Computed values

At the r2SCAN+U+rVV10 level, CuSO4·5H2O (space group P-1, #2) shows a nearest neighbours (H–O) of 0.97 Å, a nearest neighbours (S–O) of 1.48 Å and a nearest neighbours (Cu–O) of 1.92 Å.

At the r2SCAN+U level, SrNiIrO6 (space group P312, #149) shows a mean Bader charge (Sr) of 1.71 e, a mean Bader charge (Ni) of 1.57 e, a mean Bader charge (Ir) of 2.28 e and a mean Bader charge (O) of -0.93 e.

According to DFT (r2SCAN), TiTa5Mo4 (space group P4/mmm) has a log moment slope with log volume of 10.5 and a hydrostatic bulk modulus of 207 GPa.

According to DFT (r2SCAN), CaIr2Al2 (space group P4/nmm, #129) has a plasma frequency of 3.83 eV, a rms Fermi velocity of 5.57 ×10⁵ m/s, a resistivity times mean free path of 19.9 ×10⁻¹⁶ Ω m², a lowest plasma frequency of 2.41 eV, a highest plasma frequency of 4.36 eV and a resistivity times mean free path along best axis of 15.5 ×10⁻¹⁶ Ω m².

At the DFT (r2SCAN) level, Li2CdW2O8 (space group P-1) shows a field gradient Vzz (W) of 26.7 ×10²¹ V/m² and a field gradient's asymmetry (W) of 0.52.

According to DFT (r2SCAN), Ag8Ga2Sn (space group Imm2) has a plasma frequency of 5.77 eV, a rms Fermi velocity of 9.02 ×10⁵ m/s, a resistivity times mean free path of 14.0 ×10⁻¹⁶ Ω m², a lowest plasma frequency of 4.84 eV, a highest plasma frequency of 6.41 eV and a resistivity times mean free path along best axis of 12.1 ×10⁻¹⁶ Ω m².

Experimentally, CsH (Pm-3m) has a bulk modulus of 14.2 GPa (8-coordinate, high-pressure phase). According to r2SCAN+rVV10, CsH (space group Pm-3m, #221) has a gap slope with pressure of -21.0 meV/GPa, a theoretical gap slope with log volume of 0.33 eV, a theoretical least direct gap slope with log volume of 0.33 eV and a hydrostatic bulk modulus of 15.7 GPa.

According to hybrid DFT (HSE06), Ta2Ru3Ge (space group P4/mmm) has a theoretical band gap of 0.00 eV.